{"compound": "ZrNbGa", "space_group": "P6_3/mmc, hexagonal", "method": "r²SCAN", "volume [Å³ per atom]": 18.3}
{"compound": "Mg3N2", "space_group": "Ia-3", "system": "Mn on Mg's site", "method": "the study of a defect in HSE06 (with r²SCAN's lattice and size correction)", "defect's donor level by HSE06, below the conduction-band bottom [eV]": 1.70, "defect's deepest level by HSE06, from the nearer band edge [eV]": 1.04}
{"compound": "Dy2PbN", "space_group": "P6_3/mmc, hexagonal", "method": "r²SCAN", "remark": "4f levels left out", "theoretical band gap [eV]": 0.00}
{"compound": "ZrAl2Si", "space_group": "I-4m2, tetragonal", "method": "r²SCAN", "shear modulus [GPa]": 90, "Young's modulus [GPa]": 215}
{"compound": "SrPd6Cu6", "space_group": "Immm, orthorhombic", "method": "r²SCAN", "shear modulus [GPa]": 54, "Young's modulus [GPa]": 143}
{"compound": "In3Al8Sb12As", "space_group": "P1, triclinic", "method": "HSEsol", "theoretical band gap with spin-orbit coupling [eV]": 0.72, "density [g/cm³]": 4.80, "energy above competing phases [meV/atom]": 84}
{"compound": "Cu2ZnSnTe3Se", "space_group": "P1, triclinic", "method": "r²SCAN", "formation energy [eV per atom]": -0.32}
{"compound": "AgCuInGaTe4", "space_group": "I-4", "method": "HSE06", "theoretical least direct gap [eV]": 1.09, "theoretical band gap with spin-orbit coupling [eV]": 0.86, "density [g/cm³]": 5.86, "energy above competing phases [meV/atom]": 6}